Relaxed structures from a DFT study of Ti on B's site at the coherent twin boundary on (111) in BP (F-43m); a rotation twin

They can include metastable forms, forms that only their symmetry keeps from distorting, and reference structures, such as a clean host or a free molecule. Many lattices were held, and may come from another functional. Learned potentials proposed many of the starting structures, and made any amorphous part.

A periodic cell with the fault and a point defect at one site (167 B, 168 P and 1 Ti atoms, charge +1), relaxed in r2SCAN:
336
Lattice="9.6139 -5.5506 0 0 11.1011 0 0 0 36.678" pbc="T T T"
P 8.005 -2.773 1.928
P 3.198 0.002 1.928
P 6.403 0.002 1.928
P 9.607 0.002 1.928
P 1.596 2.777 1.928
P 4.8 2.778 1.928
P 8.005 2.778 1.928
P 3.198 5.553 1.928
P 6.403 5.553 1.928
P 9.608 5.553 1.928
P 1.596 8.328 1.928
P 4.801 8.328 1.927
B 9.607 -3.698 2.58
B 4.8 -0.923 2.579
B 8.004 -0.923 2.58
B 3.197 1.853 2.58
B 6.402 1.853 2.579
B 9.607 1.853 2.58
B 1.595 4.628 2.579
B 4.8 4.629 2.58
B 8.005 4.628 2.58
B 3.198 7.404 2.579
B 6.402 7.403 2.58
B 1.595 10.179 2.58
P 9.603 -3.696 4.539
P 4.796 -0.921 4.538
P 8 -0.921 4.539
P 3.194 1.855 4.539
P 6.398 1.855 4.538
P 9.603 1.855 4.539
P 1.591 4.631 4.538
P 4.796 4.631 4.539
P 8.001 4.63 4.539
P 3.195 7.406 4.538
P 6.399 7.405 4.54
P 1.592 10.18 4.54
B 6.397 -1.845 5.192
B 9.602 -1.845 5.191
B 1.591 0.93 5.192
B 4.796 0.928 5.19
B 7.999 0.93 5.189
B 3.192 3.706 5.189
B 6.397 3.705 5.191
B 9.603 3.705 5.192
B 1.593 6.482 5.189
B 4.795 6.482 5.192
B 8.001 6.48 5.192
B 3.194 9.256 5.192
P 9.599 -1.841 7.149
P 1.588 0.931 7.15
P 4.792 0.929 7.147
P 7.996 0.933 7.146
P 3.188 3.708 7.146
P 6.393 3.706 7.149
P 9.6 3.707 7.15
P 1.59 6.484 7.147
P 6.393 -1.843 7.151
P 4.791 6.484 7.151
P 7.997 6.482 7.15
P 3.191 9.257 7.151
B 7.995 -2.767 7.802
B 3.19 0.005 7.805
B 6.395 0.007 7.805
B 9.6 0.014 7.795
B 1.588 2.783 7.801
B 4.786 2.778 7.795
B 7.996 2.782 7.801
B 3.19 5.557 7.805
B 6.392 5.558 7.802
B 9.599 5.557 7.805
B 1.589 8.333 7.804
B 4.79 8.334 7.81
P 7.992 -2.761 9.784
P 3.187 0.006 9.788
P 6.391 0.008 9.79
P 9.598 0.024 9.772
P 1.584 2.788 9.783
P 4.777 2.775 9.773
P 7.99 2.782 9.783
P 3.187 5.559 9.79
P 6.386 5.558 9.784
P 9.598 5.558 9.788
P 1.587 8.335 9.788
P 4.784 8.337 9.798
B 9.596 -1.818 10.415
B 1.588 0.935 10.443
B 4.787 0.93 10.449
B 7.993 0.935 10.447
B 3.186 3.708 10.447
B 6.371 3.697 10.416
B 9.596 3.704 10.443
B 1.587 6.488 10.449
B 7.993 6.485 10.44
B 6.389 -1.841 10.453
B 4.787 6.486 10.453
B 3.179 9.263 10.463
P 6.386 -1.839 12.413
P 9.598 -1.801 12.354
P 1.593 0.935 12.399
P 4.787 0.926 12.41
P 7.994 0.935 12.408
P 3.186 3.708 12.408
P 6.357 3.687 12.354
P 9.599 3.7 12.399
P 1.59 6.49 12.41
P 4.784 6.487 12.413
P 7.991 6.486 12.394
P 3.167 9.271 12.431
B 9.609 -3.646 12.962
B 7.96 4.6 12.962
B 4.779 -0.92 13.079
B 7.993 -0.915 13.061
B 6.387 1.848 13.064
B 3.192 1.859 13.07
B 9.598 1.854 13.07
B 1.592 4.643 13.064
B 4.787 4.634 13.062
B 3.185 7.42 13.079
B 6.396 7.407 13.057
B 1.554 10.202 13.102
P 0.096 2.157 14.861
P 7.792 4.385 14.86
P 4.769 -0.931 15.044
P 7.993 -0.903 15.031
P 6.372 1.799 15.037
P 9.611 1.842 15.037
P 3.209 1.854 15.037
P 4.777 4.628 15.031
P 1.627 4.68 15.037
P 3.189 7.434 15.044
P 6.41 7.399 15.014
P 1.472 10.249 15.094
B 8.02 -2.744 15.676
B 3.156 0.007 15.712
B 6.373 -0.026 15.7
B 7.975 2.669 15.705
B 4.805 2.773 15.7
B 1.674 2.857 15.704
B 6.385 5.524 15.676
B -0.001 5.55 15.7
B 3.207 5.592 15.7
B 4.801 8.327 15.703
B 1.57 8.361 15.712
Ti 8.932 5.942 15.987
P 8.051 -2.782 17.667
P 3.23 -0.009 17.677
P 6.424 -0.018 17.666
P 1.625 2.777 17.675
P 4.82 2.76 17.666
P 8.019 2.751 17.675
P 0.018 5.544 17.666
P 3.226 5.544 17.666
P 6.433 5.517 17.667
P 1.621 8.305 17.677
P 4.822 8.315 17.665
P 0.121 11.028 18.019
B 6.424 -1.871 18.321
B 4.83 0.911 18.332
B 8.027 0.904 18.33
B 0.028 3.696 18.33
B 3.229 3.694 18.33
B 6.425 3.675 18.329
B 1.624 6.46 18.332
B 4.83 6.47 18.321
B 3.221 9.24 18.33
B 1.695 0.95 18.411
B 8.041 6.457 18.364
B 0.023 9.154 18.411
P 6.432 -1.868 20.291
P 4.832 0.912 20.299
P 8.031 0.906 20.299
P 0.022 3.689 20.296
P 3.23 3.69 20.299
P 6.428 3.684 20.296
P 1.624 6.457 20.298
P 4.832 6.461 20.291
P 8.028 6.464 20.321
P 3.227 9.236 20.294
P 1.659 0.932 20.353
P 0.02 9.195 20.353
B 4.829 -0.94 20.945
B 8.031 -0.942 20.948
B 4.83 4.614 20.948
B 3.226 7.386 20.945
B 0.027 1.842 20.957
B 3.25 1.85 20.982
B 6.432 1.834 20.95
B 1.626 4.61 20.95
B 8.03 4.603 20.957
B 0.021 7.358 20.982
B 6.426 7.389 20.956
B 1.628 10.159 20.961
P 4.828 -0.939 22.91
P 8.03 -0.94 22.913
P 0.019 1.839 22.919
P 3.236 1.843 22.932
P 6.43 1.837 22.914
P 1.622 4.611 22.914
P 4.827 4.614 22.913
P 8.029 4.611 22.919
P 0.019 7.374 22.931
P 3.225 7.386 22.91
P 6.427 7.388 22.918
P 1.625 10.161 22.921
B 8.029 -2.788 23.567
B 3.227 -0.012 23.567
B 6.428 -0.014 23.563
B 1.624 2.763 23.568
B 4.833 2.767 23.574
B 8.031 2.759 23.568
B 0.018 5.529 23.574
B 3.224 5.537 23.563
B 6.427 5.538 23.567
B 1.622 8.309 23.567
B 4.824 8.313 23.565
B 0.019 11.088 23.565
P 8.027 -2.786 25.527
P 3.223 -0.012 25.527
P 6.425 -0.012 25.524
P 1.618 2.764 25.527
P 4.827 2.767 25.53
P 8.027 2.764 25.527
P 0.016 5.534 25.53
P 3.221 5.539 25.524
P 6.425 5.54 25.527
P 1.62 8.313 25.526
P 4.822 8.315 25.525
P 0.016 11.09 25.526
B 6.424 -1.861 26.177
B 1.619 0.914 26.177
B 4.823 0.915 26.178
B 8.027 0.913 26.178
B 0.015 3.687 26.181
B 3.221 3.69 26.178
B 6.426 3.691 26.181
B 1.618 6.463 26.178
B 4.822 6.465 26.177
B 8.027 6.465 26.177
B 0.016 9.239 26.177
B 3.22 9.239 26.178
P 6.421 -1.859 28.161
P 1.614 0.916 28.161
P 4.819 0.917 28.161
P 8.023 0.916 28.161
P 0.011 3.691 28.163
P 3.216 3.692 28.161
P 6.422 3.693 28.163
P 1.614 6.466 28.161
P 4.818 6.467 28.161
P 8.023 6.467 28.161
P 0.012 9.242 28.161
P 3.216 9.242 28.161
B 8.022 -2.784 28.817
B 3.216 -0.008 28.817
B 6.42 -0.008 28.817
B 1.614 2.767 28.817
B 4.818 2.768 28.817
B 8.023 2.767 28.817
B 0.011 5.542 28.817
B 3.216 5.543 28.817
B 6.42 5.543 28.817
B 1.613 8.317 28.817
B 4.818 8.318 28.817
B 0.011 11.093 28.816
P 8.019 -2.781 30.774
P 3.212 -0.006 30.774
P 6.417 -0.006 30.774
P 1.61 2.769 30.774
P 4.814 2.77 30.774
P 8.019 2.769 30.774
P 0.007 5.545 30.774
P 3.212 5.545 30.774
P 6.417 5.545 30.774
P 1.61 8.32 30.774
P 4.814 8.32 30.774
P 0.008 11.095 30.774
B 4.814 -0.93 31.425
B 8.018 -0.93 31.425
B 0.007 1.845 31.425
B 3.212 1.845 31.425
B 6.416 1.845 31.425
B 1.609 4.62 31.425
B 4.814 4.62 31.425
B 8.018 4.62 31.424
B 0.007 7.395 31.425
B 3.211 7.395 31.425
B 6.416 7.395 31.425
B 1.609 10.171 31.425
P 4.81 -0.928 33.384
P 8.015 -0.928 33.384
P 0.003 1.847 33.384
P 3.208 1.847 33.385
P 6.412 1.847 33.384
P 1.605 4.622 33.384
P 4.81 4.622 33.384
P 8.014 4.622 33.384
P 0.003 7.398 33.384
P 3.207 7.398 33.384
P 6.412 7.398 33.385
P 1.605 10.173 33.384
B 6.412 -1.853 34.035
B 1.605 0.922 34.036
B 4.809 0.922 34.036
B 8.014 0.923 34.035
B 0.002 3.698 34.036
B 3.207 3.698 34.035
B 6.411 3.698 34.035
B 1.604 6.473 34.035
B 4.809 6.473 34.035
B 8.014 6.473 34.036
B 0.002 9.248 34.035
B 3.207 9.248 34.036
P 6.408 -1.851 35.995
P 9.612 -1.851 35.995
P 1.601 0.924 35.995
P 4.805 0.925 35.995
P 8.01 0.925 35.995
P 3.203 3.7 35.995
P 6.407 3.7 35.995
P 9.612 3.7 35.995
P 1.6 6.475 35.995
P 4.805 6.475 35.995
P 8.01 6.475 35.995
P 3.203 9.25 35.995
B 8.009 -2.775 36.647
B 3.202 0 36.647
B 6.407 0 36.646
B 9.611 0 36.646
B 1.6 2.775 36.646
B 4.804 2.775 36.646
B 8.009 2.776 36.646
B 3.202 5.551 36.646
B 6.407 5.551 36.646
B 9.611 5.551 36.647
B 1.6 8.326 36.646
B 4.805 8.326 36.646

A periodic cell with the fault and a point defect at one site (167 B, 168 P and 1 Ti atoms, charge +1), relaxed in r2SCAN:
336
Lattice="9.6139 -5.5506 0 0 11.1011 0 0 0 36.678" pbc="T T T"
P 4.813 -2.774 1.929
P 8.018 -2.774 1.929
P 0.006 0.001 1.929
P 3.211 0.001 1.929
P 6.416 0.002 1.929
P 1.609 2.777 1.929
P 4.813 2.776 1.929
P 8.018 2.777 1.929
P 0.007 5.552 1.929
P 3.211 5.552 1.929
P 6.416 5.552 1.929
P 1.609 8.327 1.929
B 6.417 -3.699 2.581
B 1.609 -0.923 2.582
B 4.814 -0.923 2.581
B 8.019 -0.923 2.581
B 0.007 1.852 2.582
B 3.212 1.852 2.582
B 6.416 1.852 2.581
B 1.61 4.627 2.581
B 4.814 4.627 2.581
B 8.019 4.627 2.581
B 0.007 7.403 2.581
B 3.212 7.403 2.581
P 6.42 -3.697 4.54
P 1.613 -0.921 4.541
P 4.818 -0.92 4.541
P 8.023 -0.921 4.539
P 0.011 1.854 4.541
P 3.216 1.854 4.541
P 6.42 1.855 4.54
P 1.614 4.629 4.541
P 4.818 4.629 4.539
P 8.022 4.629 4.541
P 0.011 7.405 4.54
P 3.216 7.405 4.539
B 8.023 -4.621 5.193
B 3.217 -1.846 5.192
B 6.422 -1.845 5.191
B 1.614 0.929 5.194
B 4.819 0.93 5.194
B 8.022 0.93 5.191
B 0.012 3.705 5.192
B 3.217 3.705 5.194
B 6.421 3.704 5.193
B 1.615 6.48 5.191
B 4.819 6.478 5.191
B 0.011 9.255 5.193
P 3.222 -1.845 7.15
P 6.426 -1.844 7.147
P 8.024 0.933 7.148
P 1.619 6.483 7.147
P 4.823 6.479 7.148
P 8.027 -4.62 7.152
P 1.618 0.931 7.152
P 4.823 0.933 7.153
P 0.016 3.709 7.15
P 3.222 3.707 7.153
P 6.424 3.706 7.152
P 0.015 9.257 7.151
B 4.829 -2.773 7.796
B 8.027 -2.768 7.802
B 0.016 0.006 7.806
B 3.223 0.007 7.804
B 6.425 0.006 7.806
B 1.62 2.783 7.804
B 4.825 2.783 7.811
B 8.026 2.782 7.805
B 0.015 5.564 7.796
B 3.22 5.557 7.807
B 6.425 5.555 7.806
B 1.619 8.332 7.802
P 4.838 -2.776 9.773
P 8.031 -2.763 9.784
P 0.017 0.007 9.79
P 3.229 0.008 9.786
P 6.428 0.009 9.791
P 1.624 2.789 9.786
P 4.831 2.786 9.799
P 8.028 2.785 9.789
P 0.018 5.574 9.774
P 3.224 5.558 9.791
P 6.428 5.556 9.789
P 1.625 8.332 9.784
B 8.027 -4.615 10.444
B 3.244 -1.853 10.416
B 6.429 -1.842 10.448
B 1.622 0.934 10.441
B 8.029 0.937 10.45
B 0.019 3.732 10.417
B 1.622 6.485 10.448
B 4.828 6.481 10.45
B 0.019 9.255 10.444
B 4.828 0.935 10.453
B 3.226 3.709 10.453
B 6.436 3.713 10.464
P 8.022 -4.614 12.4
P 3.258 -1.862 12.355
P 6.43 -1.842 12.409
P 1.624 0.936 12.395
P 4.831 0.938 12.414
P 8.026 0.94 12.411
P 0.018 3.749 12.355
P 3.229 3.712 12.413
P 6.448 3.721 12.431
P 1.622 6.486 12.409
P 4.829 6.478 12.411
P 0.017 9.251 12.4
B 1.655 -0.95 12.962
B 0.007 1.905 12.963
B 6.424 -3.691 13.071
B 4.829 -0.916 13.062
B 8.024 -0.907 13.064
B 3.22 1.857 13.057
B 6.431 1.87 13.079
B 1.623 4.636 13.062
B 4.836 4.631 13.079
B 8.062 4.652 13.103
B 0.017 7.405 13.071
B 3.228 7.4 13.064
P 9.519 -3.392 14.863
P 1.823 9.937 14.861
P 6.407 -3.695 15.038
P 4.839 -0.921 15.031
P 7.989 -0.869 15.038
P 3.206 1.85 15.015
P 6.427 1.884 15.045
P 1.623 4.649 15.031
P 4.846 4.621 15.044
P 0.005 7.394 15.037
P 3.244 7.35 15.037
P 8.142 4.699 15.094
B 4.81 -2.776 15.701
B 7.941 -2.692 15.706
B 3.23 -0.025 15.677
B 6.409 0.042 15.701
B 1.595 2.808 15.677
B 4.815 2.778 15.704
B 8.045 2.812 15.713
B 3.242 5.527 15.701
B 0.002 5.552 15.701
B 6.458 5.559 15.713
B 1.641 8.22 15.705
Ti 0.683 0.393 15.986
P 7.99 -2.772 17.677
P 3.182 -0.032 17.669
P 6.39 -0.005 17.668
P 9.597 -0.005 17.668
P 1.565 2.77 17.669
P 4.794 2.767 17.666
P 7.994 2.757 17.678
P 3.192 5.535 17.668
P 6.385 5.543 17.678
P 1.596 8.304 17.676
P 4.795 8.312 17.668
P 9.494 5.48 18.02
B 6.386 -1.855 18.333
B 9.587 -1.853 18.332
B 4.785 0.921 18.323
B 7.991 0.911 18.334
B 3.191 3.682 18.323
B 6.395 3.691 18.332
B 1.588 6.457 18.332
B 4.785 6.463 18.334
B 3.189 9.227 18.331
B 1.574 0.908 18.366
B 9.592 3.606 18.412
B 7.919 6.502 18.412
P 6.385 -1.859 20.301
P 9.592 -1.86 20.299
P 1.586 0.915 20.324
P 4.783 0.913 20.294
P 7.99 0.908 20.3
P 3.182 3.685 20.293
P 6.387 3.687 20.296
P 1.583 6.458 20.301
P 4.782 6.465 20.301
P 3.186 9.236 20.298
P 9.594 3.646 20.354
P 7.955 6.485 20.355
B 6.388 1.837 20.947
B 1.583 4.61 20.95
B 4.785 4.613 20.947
B 9.587 -3.707 20.959
B 4.784 -0.935 20.95
B 7.988 -0.938 20.953
B 3.188 1.84 20.959
B 9.593 1.809 20.983
B 7.985 4.61 20.963
B 3.182 7.387 20.953
B 6.364 7.402 20.984
B 1.583 10.155 20.959
P 9.595 -3.71 22.921
P 4.786 -0.935 22.915
P 7.991 -0.938 22.917
P 3.187 1.839 22.92
P 6.388 1.837 22.912
P 9.594 1.825 22.933
P 1.584 4.612 22.915
P 4.786 4.613 22.912
P 7.989 4.612 22.922
P 3.184 7.389 22.916
P 6.378 7.396 22.933
P 1.585 10.163 22.921
B 7.989 -2.786 23.57
B 3.186 -0.011 23.569
B 6.389 -0.011 23.565
B 9.595 -0.02 23.576
B 1.584 2.764 23.569
B 4.789 2.765 23.567
B 7.991 2.76 23.569
B 3.185 5.539 23.565
B 6.386 5.54 23.569
B 9.594 5.539 23.567
B 1.582 8.311 23.57
B 4.78 8.319 23.576
P 7.995 -2.785 25.529
P 3.189 -0.01 25.529
P 6.393 -0.01 25.526
P 9.598 -0.015 25.532
P 1.587 2.766 25.529
P 4.791 2.765 25.527
P 7.994 2.764 25.528
P 3.188 5.54 25.526
P 6.391 5.54 25.528
P 9.597 5.54 25.527
P 1.586 8.315 25.529
P 4.787 8.318 25.532
B 6.392 -1.859 26.18
B 9.598 -1.862 26.183
B 1.587 0.915 26.179
B 4.792 0.916 26.179
B 7.996 0.914 26.179
B 3.19 3.691 26.179
B 6.393 3.69 26.18
B 9.598 3.69 26.178
B 1.587 6.465 26.18
B 4.79 6.467 26.18
B 7.995 6.466 26.178
B 3.187 9.242 26.183
P 6.397 -1.858 28.163
P 9.602 -1.859 28.165
P 1.59 0.917 28.163
P 4.795 0.917 28.163
P 7.999 0.917 28.163
P 3.193 3.692 28.163
P 6.397 3.692 28.163
P 9.602 3.692 28.162
P 1.591 6.467 28.163
P 4.794 6.468 28.163
P 7.999 6.467 28.162
P 3.192 9.244 28.165
B 8 -2.783 28.818
B 3.193 -0.007 28.819
B 6.398 -0.008 28.818
B 9.603 -0.008 28.818
B 1.591 2.767 28.819
B 4.796 2.768 28.818
B 8 2.767 28.818
B 3.193 5.543 28.818
B 6.398 5.543 28.818
B 9.603 5.543 28.817
B 1.591 8.318 28.818
B 4.796 8.318 28.818
P 8.003 -2.781 30.776
P 3.197 -0.005 30.776
P 6.401 -0.006 30.776
P 9.606 -0.006 30.776
P 1.595 2.769 30.776
P 4.799 2.77 30.776
P 8.004 2.77 30.775
P 3.197 5.545 30.776
P 6.401 5.545 30.775
P 9.606 5.545 30.775
P 1.594 8.32 30.776
P 4.799 8.32 30.776
B 9.607 -3.706 31.426
B 4.8 -0.93 31.426
B 8.004 -0.931 31.426
B 3.198 1.845 31.426
B 6.402 1.845 31.426
B 9.607 1.845 31.426
B 1.595 4.62 31.426
B 4.8 4.62 31.426
B 8.005 4.62 31.426
B 3.197 7.395 31.426
B 6.402 7.395 31.426
B 1.595 10.171 31.426
P 9.61 -3.704 33.385
P 4.803 -0.929 33.385
P 8.008 -0.929 33.386
P 3.201 1.847 33.385
P 6.406 1.847 33.385
P 9.61 1.847 33.385
P 1.599 4.622 33.385
P 4.803 4.622 33.385
P 8.008 4.622 33.385
P 3.201 7.397 33.385
P 6.406 7.397 33.385
P 1.599 10.173 33.385
B 6.407 -1.853 34.037
B 9.611 -1.853 34.037
B 1.6 0.922 34.037
B 4.804 0.922 34.037
B 8.009 0.922 34.037
B 3.202 3.697 34.037
B 6.407 3.697 34.037
B 9.611 3.697 34.037
B 1.6 6.473 34.037
B 4.804 6.473 34.037
B 8.009 6.473 34.037
B 3.202 9.248 34.037
P 8.013 -4.627 35.996
P 3.206 -1.851 35.996
P 6.411 -1.851 35.996
P 1.604 0.924 35.996
P 4.808 0.924 35.996
P 8.013 0.924 35.996
P 0.001 3.699 35.996
P 3.206 3.699 35.996
P 6.41 3.699 35.996
P 1.604 6.474 35.996
P 4.808 6.474 35.996
P 0.001 9.25 35.996
B 4.809 -2.776 36.648
B 8.014 -2.776 36.648
B 0.002 -0.001 36.648
B 3.207 -0.001 36.648
B 6.412 -0.001 36.648
B 1.605 2.774 36.648
B 4.809 2.774 36.648
B 8.014 2.775 36.648
B 0.003 5.55 36.648
B 3.207 5.55 36.648
B 6.412 5.55 36.648
B 1.605 8.325 36.648

A periodic cell with the fault and a point defect at one site (167 B, 168 P and 1 Ti atoms, charge +1), relaxed in r2SCAN:
336
Lattice="9.6139 -5.5506 0 0 11.1011 0 0 0 36.678" pbc="T T T"
P 8.012 -2.777 1.938
P 3.205 -0.002 1.938
P 6.41 -0.002 1.938
P 1.602 2.774 1.938
P 4.807 2.773 1.938
P 8.012 2.774 1.938
P 0 5.549 1.938
P 3.205 5.549 1.938
P 6.409 5.549 1.938
P 1.603 8.324 1.938
P 4.807 8.324 1.938
P 0 11.099 1.938
B 4.807 -0.927 2.592
B 8.012 -0.927 2.592
B 0 1.849 2.592
B 3.205 1.848 2.592
B 6.409 1.849 2.592
B 1.602 4.624 2.592
B 4.807 4.624 2.592
B 8.012 4.624 2.592
B 0 7.4 2.592
B 3.205 7.399 2.592
B 6.41 7.399 2.592
B 1.603 10.175 2.592
P 1.603 -0.926 4.554
P 4.808 -0.927 4.554
P 8.012 -0.926 4.554
P 0 1.849 4.554
P 3.205 1.849 4.554
P 6.409 1.849 4.554
P 1.602 4.625 4.554
P 4.807 4.624 4.554
P 8.012 4.624 4.554
P 0 7.4 4.554
P 3.205 7.4 4.554
P 6.41 7.399 4.554
B 8.013 -4.627 5.209
B 3.205 -1.851 5.209
B 6.411 -1.852 5.208
B 1.602 0.924 5.209
B 4.807 0.923 5.208
B 8.012 0.925 5.208
B 0.001 3.699 5.209
B 3.204 3.699 5.208
B 6.41 3.699 5.209
B 1.603 6.475 5.208
B 4.808 6.474 5.208
B 0 9.251 5.209
P 8.013 -4.627 7.17
P 3.205 -1.851 7.17
P 6.411 -1.851 7.169
P 1.602 0.924 7.17
P 4.807 0.924 7.169
P 8.012 0.925 7.169
P 0.001 3.699 7.17
P 3.204 3.699 7.169
P 6.41 3.7 7.17
P 1.603 6.476 7.169
P 4.808 6.474 7.169
P 0.001 9.251 7.17
B 4.809 -2.777 7.823
B 8.013 -2.778 7.827
B 0.001 -0.001 7.829
B 3.204 0 7.827
B 6.41 -0.001 7.825
B 1.603 2.773 7.827
B 4.807 2.774 7.823
B 8.014 2.776 7.827
B 3.205 5.55 7.825
B 0.001 5.551 7.823
B 6.412 5.551 7.827
B 1.602 8.326 7.827
P 4.813 -2.779 9.805
P 8.014 -2.775 9.814
P 0.001 0 9.817
P 3.206 -0.002 9.814
P 6.41 0 9.809
P 1.602 2.776 9.814
P 4.802 2.772 9.806
P 8.011 2.776 9.814
P 6.41 5.549 9.814
P 0.001 5.557 9.805
P 3.206 5.55 9.809
P 1.605 8.326 9.814
B 8.017 -4.629 10.48
B 3.213 -1.855 10.464
B 6.412 -1.851 10.47
B 1.599 0.922 10.48
B 4.807 0.924 10.471
B 8.012 0.927 10.47
B 0.001 3.709 10.464
B 3.204 3.7 10.471
B 6.403 3.696 10.464
B 1.603 6.477 10.47
B 4.809 6.474 10.47
B 0.001 9.256 10.48
P 3.228 -1.863 12.415
P 6.413 -1.848 12.427
P 4.809 0.922 12.427
P 8.009 0.926 12.427
P 0.001 3.726 12.415
P 3.204 3.702 12.427
P 6.388 3.688 12.415
P 1.606 6.476 12.427
P 4.807 6.473 12.427
P 7.997 -4.617 12.452
P 1.619 0.934 12.452
P 0.001 9.233 12.452
B 6.399 -3.694 13.096
B 1.641 -0.947 13.09
B 4.817 -0.925 13.089
B 8.008 -0.918 13.089
B 6.406 1.842 13.089
B 0.001 1.894 13.09
B 3.217 1.856 13.096
B 1.608 4.633 13.089
B 4.799 4.626 13.089
B 7.975 4.603 13.09
B 0.001 7.388 13.096
B 3.21 7.393 13.089
Ti 0.001 0 14.868
P 6.402 -3.696 15.053
P 1.923 -1.11 15.05
P 4.864 -0.934 15.053
P 7.992 -0.872 15.052
P 6.375 1.806 15.053
P 3.214 1.855 15.053
P 0.001 2.22 15.05
P 7.693 4.44 15.05
P 4.752 4.617 15.053
P 1.624 4.678 15.053
P 0.001 7.391 15.053
P 3.242 7.356 15.052
B 4.811 -2.777 15.714
B 7.947 -2.686 15.73
B 3.315 0.012 15.73
B 6.41 0 15.717
B 7.968 2.674 15.73
B 4.805 2.773 15.714
B 1.669 2.864 15.73
B 0.001 5.554 15.714
B 3.206 5.55 15.717
B 6.301 5.562 15.73
B 1.648 8.224 15.73
P 0.001 -0.001 17.516
P 4.81 -2.777 17.677
P 8.005 -2.764 17.68
P 3.219 0 17.679
P 6.41 0 17.678
P 1.61 2.787 17.679
P 4.806 2.774 17.677
P 8.006 2.763 17.679
P 0.001 5.553 17.677
P 3.206 5.55 17.678
P 6.397 5.55 17.679
P 1.61 8.313 17.68
B 8.023 -4.632 18.276
B 3.209 -1.853 18.325
B 6.406 -1.847 18.333
B 1.592 0.918 18.276
B 4.813 0.926 18.333
B 8.011 0.919 18.333
B 0.001 3.704 18.325
B 3.21 3.704 18.333
B 6.406 3.698 18.325
B 1.604 6.469 18.333
B 4.802 6.477 18.333
B 0.001 9.263 18.276
P 8.019 -4.63 20.256
P 3.206 -1.851 20.287
P 6.409 -1.85 20.291
P 1.597 0.92 20.256
P 4.809 0.925 20.291
P 8.012 0.923 20.291
P 0.001 3.7 20.287
P 3.207 3.7 20.291
P 6.41 3.699 20.287
P 1.603 6.473 20.291
P 4.807 6.476 20.291
P 0.001 9.257 20.256
B 6.415 -3.704 20.928
B 1.6 -0.924 20.923
B 4.807 -0.926 20.941
B 8.012 -0.927 20.941
B 0.001 1.845 20.923
B 3.2 1.846 20.928
B 6.411 1.85 20.941
B 1.603 4.624 20.941
B 4.809 4.625 20.941
B 8.015 4.626 20.923
B 0.001 7.406 20.928
B 3.205 7.4 20.941
P 6.414 -3.704 22.894
P 1.601 -0.925 22.891
P 4.807 -0.927 22.901
P 8.012 -0.927 22.901
P 0 1.846 22.891
P 3.201 1.847 22.894
P 6.41 1.849 22.901
P 1.602 4.624 22.901
P 4.808 4.624 22.901
P 8.014 4.625 22.891
P 0.001 7.404 22.894
P 3.205 7.4 22.901
B 8.014 -2.778 23.548
B 3.203 -0.002 23.548
B 1.601 2.772 23.548
B 4.805 2.773 23.549
B 8.013 2.776 23.548
B 6.412 5.548 23.548
B 0 5.551 23.549
B 1.602 8.327 23.548
B 4.809 8.323 23.549
B 0 11.1 23.546
B 6.41 -0.001 23.552
B 3.205 5.549 23.552
P 8.013 -2.778 25.51
P 3.204 -0.002 25.51
P 6.409 -0.002 25.512
P 1.602 2.772 25.51
P 4.806 2.773 25.511
P 8.012 2.775 25.51
P 3.205 5.549 25.512
P 6.411 5.548 25.51
P 0 5.55 25.511
P 1.602 8.325 25.51
P 4.809 8.323 25.511
P 0 11.099 25.509
B 6.41 -1.853 26.165
B 1.602 0.923 26.165
B 4.806 0.923 26.165
B 8.012 0.924 26.164
B 0 3.699 26.164
B 3.204 3.698 26.164
B 6.409 3.698 26.164
B 1.603 6.475 26.164
B 4.808 6.473 26.165
B 8.013 6.473 26.165
B 0 9.25 26.165
B 3.205 9.249 26.164
P 6.41 -1.853 28.15
P 1.602 0.923 28.15
P 4.806 0.922 28.15
P 8.011 0.923 28.15
P 0 3.698 28.15
P 3.204 3.698 28.15
P 6.409 3.698 28.15
P 1.602 6.474 28.15
P 4.807 6.473 28.15
P 8.012 6.473 28.15
P 0 9.249 28.15
P 3.205 9.248 28.15
B 8.012 -2.778 28.808
B 3.204 -0.003 28.808
B 6.409 -0.002 28.808
B 1.602 2.773 28.808
B 4.807 2.773 28.808
B 8.012 2.773 28.808
B 0 5.549 28.808
B 3.205 5.548 28.808
B 6.41 5.548 28.808
B 1.602 8.324 28.808
B 4.807 8.323 28.808
B 0 11.099 28.809
P 8.012 -2.778 30.768
P 3.205 -0.003 30.768
P 6.409 -0.003 30.768
P 1.602 2.773 30.768
P 4.807 2.773 30.768
P 8.012 2.773 30.768
P 0 5.548 30.768
P 3.205 5.548 30.768
P 6.409 5.548 30.768
P 1.602 8.323 30.768
P 4.807 8.323 30.768
P 0 11.099 30.768
B 4.807 -0.928 31.421
B 8.012 -0.928 31.421
B 0 1.848 31.421
B 3.205 1.848 31.421
B 6.409 1.848 31.421
B 1.602 4.623 31.421
B 4.807 4.623 31.421
B 8.012 4.623 31.421
B 0 7.398 31.421
B 3.205 7.398 31.421
B 6.41 7.398 31.421
B 1.602 10.174 31.421
P 4.807 -0.928 33.384
P 8.012 -0.928 33.384
P 0 1.848 33.384
P 3.205 1.848 33.384
P 6.409 1.848 33.384
P 1.603 4.623 33.384
P 4.807 4.623 33.384
P 8.012 4.623 33.384
P 0 7.398 33.384
P 3.205 7.398 33.384
P 6.409 7.398 33.384
P 1.602 10.174 33.384
B 6.41 -1.853 34.037
B 1.603 0.923 34.037
B 4.807 0.923 34.037
B 8.012 0.923 34.037
B 0 3.698 34.037
B 3.205 3.698 34.037
B 6.409 3.698 34.037
B 1.603 6.473 34.037
B 4.807 6.473 34.037
B 8.012 6.473 34.037
B 0 9.249 34.037
B 3.205 9.249 34.037
P 6.409 -1.852 36
P 1.602 0.923 36
P 4.807 0.923 36
P 8.012 0.923 36
P 0 3.698 36
P 3.205 3.698 36
P 6.409 3.698 36
P 1.603 6.474 36
P 4.807 6.474 36
P 8.012 6.474 36
P 0 9.249 36
P 3.205 9.249 36
B 8.012 -2.777 36.654
B 3.205 -0.002 36.654
B 6.41 -0.002 36.654
B 1.603 2.773 36.654
B 4.807 2.773 36.654
B 8.012 2.773 36.654
B 0 5.549 36.654
B 3.205 5.549 36.654
B 6.409 5.548 36.654
B 1.603 8.324 36.654
B 4.807 8.324 36.653
B 0 11.099 36.654
